| Formula | Case | Functional | Remark | Result |
|---|---|---|---|---|
| the reaction Ta(CH3)2* + H* → Ta(CH3)* + CH4* on N-terminated ε-TaN(10-11) | - | harmonic transition-state theory on rev-vdW-DF2 | this method missed its lab check on barriers; the saddle is only one stage's, and another may be higher; DFT didn't follow the whole path | log10 of the forward rate constant in s⁻¹ at 200 °C, per site at unit coverages -6.0; log10 of the forward rate constant in s⁻¹ at 300 °C, per site at unit coverages -2.5; log10 of the forward rate constant in s⁻¹ at 400 °C, per site at unit coverages -0.1; log10 kb (s⁻¹ per site, unit coverages) at 300 °C 4.7 |
| (101) surface of α-cristobalite SiO₂ with a single-silanol density of 4.9 nm⁻² | etch step (*O)2HfF2 + H2O(g) → (*O)HfF2(OH) + *OH (H2O breaking the Hf-O back bond; once the site has reacted with 1 HF; Hf in place of the reacting Si atom; the site also has a dative bond to *OH), periodic slab with a lateral area of 1.63 nm² | HSE06-D3(BJ)//r²SCAN+rVV10 | - | theoretical HOMO–LUMO gap of the thin slab before the step, including surface states 7.62 eV; highest occupied level of the slab relative to the vacuum level before reaction -9.23 eV; slab conduction band minimum (CBM) including surface states, relative to vacuum, before reaction -1.62 eV; theoretical post-reaction thin-slab bandgap (products adsorbed, surface states included) 7.52 eV |